r2SCAN+rVV10 run on Ba4GeP4 (space group P-43n) finished: formation energy = -1.2 eV per atom